1. a-GaZnO (Ga:Zn = 1:1), Zn atom (bonded to 3 O; to 4 O without the defect; 1.89 Å from the defect) at an O vacancy (charge 0; the missing O was bonded to 1 Ga and 3 Zn; nearest metals Zn at 1.6 Å, Zn at 1.6 Å, Zn at 1.9 Å, Ga at 2.2 Å and Ga at 3.2 Å): r2SCAN (remark: such values missed their lab check; a learned potential made the glass) QCC C_Q for Zn-67 7.5 MHz, EFG asymmetry parameter η 0.79
2. a-GaZnO (Ga:Zn = 1:2), Zn atom (bonded to 4 O; 3.95 Å from the defect) at an O vacancy with one H 3.9 Å away (charge -1; as H on metal; the missing O was bonded to 1 Ga and 3 Zn; the metals nearest to the vacant site are Zn at 1.5 Å, Zn at 1.6 Å, Zn at 1.8 Å, Zn at 2.0 Å and Zn at 3.3 Å): LAK on r2SCAN geometries (remark: such values missed their lab check; a learned potential made the glass; metals trap two of the electrons, and in HSE06 such forms are almost never as stable as charge +1) QCC C_Q for Zn-67 23.4 MHz
3. a-InZnO (In:Zn = 1:3), Zn atom (bonded to 4 O and 1 H; to 4 O without the defect; 1.74 Å from the defect) at an O vacancy with one H 2.2 Å away (charge -1; as H on metal; the missing O was bonded to 1 In and 3 Zn; the metals nearest to the vacant site are Zn at 1.6 Å, In at 1.9 Å, Zn at 2.1 Å, Zn at 2.2 Å and Zn at 3.2 Å): LAK on r2SCAN geometries (remark: such values missed their lab check; a learned potential made the glass; the structure isn't a minimum in HSE06; it may ionize in a larger cell; metals trap two of the electrons, and in HSE06 such forms are almost never as stable as charge +1) QCC C_Q for Zn-67 16.4 MHz
4. amorphous 1:3:6 indium-gallium-zinc oxide, Zn atom (bonded to 4 O; 3.61 Å from the defect) at an O vacancy holding one H (charge +1; as H on metal; the missing O was bonded to 1 Ga and 3 Zn; nearest metals Zn at 1.6 Å, Ga at 2.3 Å, Zn at 2.5 Å, Ga at 3.0 Å and Zn at 3.2 Å): HSE06 on r2SCAN geometries (remark: such values missed their lab check; a learned potential made the glass; the sign means little, as η is near 1) QCC C_Q for Zn-67 15.3 MHz
5. amorphous 1:2:1 indium-gallium-zinc oxide, Zn atom (bonded to 5 O; 3.79 Å from the defect) at an O vacancy holding one H (charge -1; as H on metal; the missing O was bonded to 1 In and 2 Ga; nearest metals Ga at 1.9 Å, In at 2.0 Å, Ga at 2.5 Å, Zn at 2.7 Å and In at 3.1 Å): r2SCAN (remark: such values missed their lab check; a learned potential made the glass; metals trap two of the electrons, and in HSE06 such forms are almost never as stable as charge +1; includes a lasting rearrangement of the glass) QCC C_Q for Zn-67 -11.9 MHz, EFG asymmetry parameter η 0.80
6. a-GaZnO (Ga:Zn = 2:1), Zn atom (bonded to 3 O; to 4 O without the defect; 2.48 Å from the defect) at an O vacancy with one H 3.0 Å away (charge -1; as H on metal; the missing O was bonded to 2 Ga and 2 Zn; the metals nearest to the vacant site are Ga at 1.1 Å, Ga at 1.7 Å, Zn at 2.5 Å, Ga at 3.2 Å and Zn at 3.4 Å): HSE06 on r2SCAN geometries (remark: such values missed their lab check; a learned potential made the glass; metals trap two of the electrons; includes a lasting rearrangement of the glass) QCC C_Q for Zn-67 43.2 MHz
7. a-InZnO (In:Zn = 1:5), Zn atom (bonded to 4 O; to 5 O without the defect; 3.66 Å from the defect) at an O vacancy (charge +2; the missing O was bonded to 2 In and 2 Zn; nearest metals In at 2.2 Å, Zn at 2.2 Å, In at 2.4 Å, Zn at 2.5 Å and Zn at 3.2 Å): HSE06 on r2SCAN geometries (remark: such values missed their lab check; a learned potential made the glass; the structure isn't a minimum in HSE06) QCC C_Q for Zn-67 22.0 MHz
8. amorphous Ga-Zn oxide (Ga:Zn = 1:5), Zn atom (bonded to 4 O; 3.95 Å from the defect) at an O vacancy (charge +2; the missing O was bonded to 1 Ga and 2 Zn; nearest metals Zn at 2.2 Å, Zn at 2.3 Å, Ga at 2.7 Å, Ga at 3.1 Å and Zn at 3.3 Å): r2SCAN (remark: such values missed their lab check; a learned potential made the glass; includes a lasting rearrangement of the glass) QCC C_Q for Zn-67 -26.1 MHz, EFG asymmetry parameter η 0.87